compound  case  theory  remark  core-level C 1s binding-energy shift (relative to C bonded to 3 H and C in gaseous Zr(NEt2)4) [eV]  initial-state part of the C 1s shift (relative to C bonded to 3 H and C in gaseous Zr(NEt2)4) [eV]  final-state (screening) part of the C 1s shift (relative to C bonded to 3 H and C in gaseous Zr(NEt2)4) [eV]
α-cristobalite SiO2 (101) with silanol number αOH = 4.9 nm⁻² (single silanols)  C atom (in C16H42N4Zr; bonded to 3 H and C; one of 8 alike) of reacted Zr(NEt2)4 (turned into C16H42N4Zr (with H2 from the slab, on O)), coverage 0.61 per nm²  r²SCAN ΔSCF on r²SCAN+rVV10 geometries  not checked against measurements; other products may be lower  0.76  1.23  -0.47